Crystal	Case	Method	Interatomic distance d_C–C from the defect C, averaged over 2 adjacent C atoms (single-k-point calculation, 96-site supercell) [angstrom]	Total spin magnetic moment [μ_B]
4H-silicon carbide	titanium–carbon complex (Ti_{Si}–C_{Si}), 4H, q = -1, C1 defect symmetry	r2SCAN	1.630	1